{"compound": "LiSmP₄O₁₂", "space_group": "C2/c, no. 15", "system": "absolute temperature 600 K", "method": "r2SCAN", "phononic part of the thermal conductivity [W/(m·K)]": 1.9, "lattice thermal conductivity κ_pure of isotopically pure material [W/(m·K)]": 1.9, "κ_lat (grain size 100 nm) [W/(m·K)]": 1.6, "phonon thermal diffusivity D_ph [mm²/s]": 0.67, "isochoric heat capacity per unit volume [MJ/(m³ K)]": 2.79, "mode-heat-capacity-weighted average anharmonic linewidth as a percentage of frequency": 3.9}
{"compound": "Li₃FeN₂", "space_group": "Ibam, no. 72", "system": "absolute temperature 600 K", "method": "r2SCAN", "a-axis phonon thermal conductivity κ_ph [W/(m·K)]": 5.3, "lattice contribution to the b-axis thermal conductivity [W/(m·K)]": 3.6, "lattice thermal conductivity along the c axis [W/(m·K)]": 8.9}
{"compound": "BaBe₂(BO₃)₂", "space_group": "Fddd, no. 70", "system": "absolute temperature 300 K", "method": "r2SCAN", "a-axis phonon thermal conductivity κ_ph [W/(m·K)]": 3.7, "lattice contribution to the b-axis thermal conductivity [W/(m·K)]": 3.0, "lattice thermal conductivity along the c axis [W/(m·K)]": 6.2}
{"compound": "Zn₃CrN₄", "space_group": "Pmn2₁, no. 31", "system": "absolute temperature 300 K", "method": "r2SCAN", "a-axis phonon thermal conductivity κ_ph [W/(m·K)]": 29, "lattice contribution to the b-axis thermal conductivity [W/(m·K)]": 27, "lattice thermal conductivity along the c axis [W/(m·K)]": 31}